Calculated properties

We ran DFT (r2SCAN) on N replacing O near the interface of SiO2 on the polar GaN surfaces (1.3 Å into the amorphous SiO2 from interface 1, the Ga face, (0001), of GaN against SiO2, at a site bonded to 1 Ga + 1 Si) (remark: one site in one model; the same calculation in HSE06 missed its lab check) and found that its E(0/-1) − EV, with EV of GaN is 1.49 eV.
We ran TASK on a Ga vacancy with added 3 H near the interface of Al2O3 on GaN(0001) (0.8 Å into the GaN from interface 1, the Ga face, (0001), of GaN against Al2O3) (remark: one site in one model; one charge is only metastable; the defect moves or rebonds away from this site; includes a wider rearrangement of the stack; an unsure charge correction; its depth differs with its charge; the same calculation in HSE06 missed its lab check) and found that its E(+6/+5) − EV, with EV of GaN is -0.13 eV and its E(+5/0) − EV, with EV of GaN is -0.11 eV.